(111) Br6 Po1 Rb2 surface (No. 225), 6.2 Å film; GGA-PBEsol; IP: 6.43 eV
Zr4Ni3PdBi4 (Fmm2); SevenNet-0 (machine-learned potential) (remark: doubtful: it includes the strain energy of another functional's geometry); ΔE_mix vs. Pmma ZrNiBi and Pmma ZrPdBi: 25.10 meV/atom
S4 Se2 Sn2 V1 (No. 12), ultrathin sheet, 1 layer; BEEF-vdW; work function φ: 6.19 eV
delafossite RhPdO2; GGA-PBEsol; volume: 11.8 Å³/atom
B5 N4 P1 (No. 82); LDA; harmonic average of the effective mass of holes over crystal directions: 0.584 m_0
(100) Cl5 Cs2 Ni1 surface (No. 107), 7.2 Å film; r²SCAN; surface energy γ: 0.14 J m-2
Ca5Mg (P-6m2), (11-20) surface, 3.8 Å film; AM05; work function φ: 1.50 eV
(100) Au2 Ba5 Rh1 surface (No. 55), 9.0 Å film; MS0; work function φ: 2.30 eV
BaSr3Si8 (P-3m1); PET-MAD-S 1.6 (machine-learned potential); Debye temperature ΘD from the average sound velocity: 340.9 K
alpha-SnO (P4/nmm), B substituting for Sn, 1 in 16; rVV10; mean density of states in a window of roughly ±0.4 eV centred on EF: 0.125 states/eV per atom
hafnia (HfO2) (No. 60), (100) slab, 9.8 Å film; r²SCAN; electron affinity (EA): 3.08 eV; vs experimental value: HfO2 (phase not stated): electron affinity 2.5 eV
Au7 Ni1 (No. 225), Pt incorporated on the Au sublattice (next to 10 Au and 2 Ni), 1 in 28; r2SCAN-L (remark: doubtful: it includes the strain energy of another functional's geometry); substitution energy E_sub: -0.01 eV
Mo4 Nb1 W1 (No. 35); GGA-PBEsol (remark: without LO-TO splitting); highest-frequency Γ mode without LO–TO splitting: 260 cm⁻¹
Au1 Ba2 Se1 (No. 63); GGA-PBEsol; mean density of states in a window of roughly ±0.4 eV centred on EF: 0.574 states/eV per atom
Cs3FeBr5 (I4/mcm), Te substituting for Br (next to 1 Fe), 1 in 20; r²SCAN; substitution energy E_sub: 1.87 eV
Al4 In1 P3 Sb2 (No. 160), Ga incorporated on the In sublattice, 1 in 4; GW (G₀W₀@r2SCAN); computed maximum gap around the Fermi energy: 1.125 eV; computed energy of the lowest unoccupied state relative to the highest occupied state: 1.125 eV